Computed values

PET-OMat-S+D3(BJ) (machine-learned potential) run on Li₂P₃ (C2/m), under 6 GPa finished: volume = 16.1 Å³/atom
PBE+D3 run on Cu2InAlTe4 (I-4) finished: hole effective mass mh* harmonically averaged over directions = 0.137 m_e, arithmetic mean of the Voigt and Reuss shear moduli = 20.45 GPa, polycrystalline Young's modulus (Hill) = 54.41 GPa, stiffness matrix element C11 = 72.53 GPa, stiffness matrix element C12 = 44.73 GPa